Formula, Symmetry, Method, Average DOS within approximately ±0.4 eV of the Fermi level [states/eV per atom]
W-Ag compound W4Ag, I4/mmm, DFT-PBEsol, 0.814